Calculated properties

formula, space group, method, remark, alloy formation enthalpy from the P63/mmc parent compounds LaF₃ and LaH₃ [meV/atom]
monoclinic La₄H₃F₉, "Cm, no. 8", GGA-PBEsol, doubtful: the cell and its end members may not have kept one structure, 27.66
hexagonal LaH₂F, "P6₃mc, no. 186", r²SCAN+D3(BJ)-ATM+SOC, doubtful: it includes the strain energy of another functional's geometry, 30.67